Computed values

CaCl6CsSb in P312, #149 by PET-OMat-S (machine-learned potential) (remark: without LO-TO splitting) -> highest-frequency Γ mode without LO–TO splitting 246 cm^-1